First-principles data

When Fe1 Ni2 Se6 in C2/m, No. 12 is calculated with r2SCAN+rVV10, the Ni-3d N(E_F) per eV per Ni atom is 0.16, the Fe-3d N(E_F) per eV per Fe atom is 0.70 and the Se-4p N(E_F) per eV per Se atom is 0.23.
We ran DFT-r2SCAN on Ba3 Mg2 Sr1 in P4/mmm, No. 123 and found that its Ba-5d N(E_F) per eV per Ba atom is 1.07 and its Sr-4d N(E_F) per eV per Sr atom is 0.49.
We ran DFT-r2SCAN on Ce1 Cu2 Si2 Y1 in P3̄m1, No. 164 and found that its Ce-5d N(E_F) per eV per Ce atom is 0.68, its Ce-4f N(E_F) per eV per Ce atom is 1.13, its Y-4d N(E_F) per eV per Y atom is 0.32, its Cu-3d N(E_F) per eV per Cu atom is 0.070 and its Si-3p N(E_F) per eV per Si atom is 0.14.
When Fe5 Si3 U1 in P4/mmm, No. 123 is calculated with DFT-r2SCAN, the U-6d N(E_F) per eV per U atom is 0.57, the U-5f N(E_F) per eV per U atom is 0.62, the Fe-3d N(E_F) per eV per Fe atom is 0.81 and the Si-3p N(E_F) per eV per Si atom is 0.18.